Simulation summary

| compound | space group | system | theory | remark | result | lab value |
|---|---|---|---|---|---|---|
| Ba₃Sc₂Cu₂O₅S₂ | I4/mmm, No. 139 | - | BEEF-vdW | - | heat of formation -2.49 eV per atom | - |
| FrOsF₆ | R3̄, No. 148 | - | HSE06 | - | maximum site-projected spin moment 1.728 Bohr magnetons | - |
| ordered Ge₀.₇₅Si₀.₂₅ | P3m1, No. 156 | (0001) in-plane biaxial strain of +2%, no out-of-plane cell relaxation | r²SCAN | - | mean nearest-neighbour distance 2.444 Å; shortest Ge–neighbor distance in the first coordination shell 2.427 Å; d_max from Ge to its first coordination shell 2.484 Å | - |
| Sn₅SiAs₆ | Cm, No. 8 | - | r2SCAN+D3(BJ) | - | lowest zone-center optical phonon frequency (negative if imaginary) 45.66 cm⁻¹ | - |
| RbMgAsBr6 | P312 | - | G0W0+BSE | - | binding energy Eb of the lowest-energy direct exciton 0.959 eV; E_opt (first bright exciton) 3.998 eV; n at 589 nm including e–h interaction 2.053 | - |
| Rb₂NaLiSe₂ | P4̄m2, No. 115 | at the lattice parameters of Rb₂NaLiS₂ | HSE06 | - | computed band gap Eg 3.68 eV | - |
| 3R-WS2 | R3m | +3.6% uniaxial strain along [11-20] | HSE06+D3(BJ) | - | computed Eg (direct) 2.127 eV | unstrained WS2 (3R, R3m): smallest direct gap = 2.06 eV (77 K, A exciton transition energy, exciton binding not added) |
| Ca2SnF8 | C2/m | - | MS-B86bl | - | cell volume per atom 14.9 Å^3/atom | - |
| TiSiC₂ | P6₃mc, No. 186 | under biaxial strain of -3% in the (101̄0) plane | PBEsol on HSE06 bands with spin–orbit coupling | - | one-third of the trace of the hole mobility tensor at 300 K 192.3 cm2/V·s; mean μp within the strained plane at T = 300 K 203.0 cm2/V·s; μh,⊥ (⊥ to strained plane, T = 300 K) 170.9 cm2/V·s | - |
| BSi2P | I-42d | -1.2% uniaxial strain along [100] | HSE06 | - | computed band gap Eg 0.93 eV | - |
| As4SeS3Cl4 | Cm | - | rVV10 | doubtful: the cell and its end members may not have kept one structure | energy of mixing ΔE_mix (reference states: AsSCl and AsSeCl, both in space group P21/m) 0.233 meV per atom | - |
| Rh₂CuSn | Fm3̄m, No. 225 | at the lattice parameters of Rh₂CuGe | HSEsol+SOC | - | near-Fermi-level density of states (DOS, window half-width ≈ 0.2 eV) 0.252 states/eV per atom; average vF 7.732 10⁵ m/s | - |
| CuSnBi | F4̄3m, No. 216 | - | r²SCAN | - | shear modulus (VRH average) 13.34 GPa; aggregate Young's modulus Y (VRH) 37.55 GPa; c11 116.1 GPa; c12 42.91 GPa; c44 5.71 GPa; Hill-averaged Poisson ratio 0.407 | - |
| Ba₂Ir₂Zn | R3̄m, No. 166 | - | SevenNet-0 (machine-learned potential) | doubtful: it relaxed to a cell whose proportions differ from the given one's by over 8% | cell volume per atom 36.7 Å^3/atom | - |
| La₆InAgZn₄ | I4/mmm, No. 139 | - | PET-OMat-S (machine-learned potential) | without LO-TO splitting | ω_max(Γ) 128 cm⁻¹ | - |
| LaGd₂In | P4/mmm, No. 123 | - | MACE-MPA-0 (machine-learned potential) | not the ground state | c44 37.66 GPa; Hill-averaged Poisson ratio 0.268; isotropic aggregate VP 3.236 km/s; transverse acoustic velocity vT in polycrystalline form 1.823 km/s; Debye temperature (elastic) 192.3 K | - |
| Sc₃Au₂Pt | P4/mmm, No. 123 | - | HSE06 | doubtful: it includes the strain energy of another functional's geometry | heat of formation -1.03 eV per atom | - |
| ScKSe₂ | R3m, No. 160 | - | r²SCAN | without LO-TO splitting | ω_max(Γ) 282 cm⁻¹ | - |
| Sr₂ScIn₃O₈ | Cm, No. 8 | - | r2SCAN+D3(BJ)-ATM | doubtful: it includes the strain energy of another functional's geometry | heat of formation -2.60 eV per atom | - |
| Ga₄NAs₃ | Pmm2, No. 25 | - | PET-MAD-S 1.6 (machine-learned potential) | - | lowest zone-center optical phonon frequency (negative if imaginary) 75.85 cm⁻¹ | - |
| YInSe₂ | R3̄m, No. 166 | - | PBEsol | - | Debye temperature (elastic) 235.8 K | - |
| RbKLiRhH₆ | P3m1, No. 156 | - | r²SCAN | doubtful: two programs disagree under PBEsol | linear birefringence (e-ray index minus o-ray index) 0.057 | - |
| Ca2TiGeO6 | Fm-3m | - | OFR2 | - | me* 1.44 m_e | - |
| alpha-GeTe | R3m, No. 160 | +0.75% [0001]/[11̄00] shear strain | r²SCAN | - | lowest zone-center optical phonon frequency (negative if imaginary) 105.2 cm⁻¹ | - |